Computed values

BaPdPO6 (P312); TM; energy of formation -1.7 eV/atom
SnPb₇Te₈ (Fm-3m, #225); PBEsol; bulk modulus 45 GPa
MnCuRb₂Cl₆ (P-3m1, #164); r2SCAN; energy of formation -1.6 eV/atom
GaNaCl₃Br (Cm, #8), Cm configuration, 44% heteroatomic pairs; PBEsol (remark: doubtful); hole mass (harmonic mean over directions) 1.986 m_e
AlBNSb (P3m1), at 6 GPa; LDA; density of states within about 0.4 eV of the Fermi level 0.157 states/eV per atom
Na₂CsSbSe₄ (I-42m, #121); MACE-MPA-0 (machine-learned potential); shear modulus (Hill average) 8.15 GPa; Young's modulus (Hill average) 20.92 GPa; elastic constant C11 30.80 GPa; elastic constant C12 13.01 GPa; elastic constant C13 9.84 GPa; elastic constant C33 21.57 GPa
Mg6NiGa2 (P-62m); HSE06; bulk modulus 51 GPa
FeMoV₂ (Fm-3m, #225); PBEsol; density of states within about 0.2 eV of the Fermi level 0.545 states/eV per atom; shear modulus (Hill average) 117.0 GPa; Young's modulus (Hill average) 303.5 GPa; elastic constant C11 473.7 GPa; elastic constant C12 135.9 GPa; elastic constant C44 91.23 GPa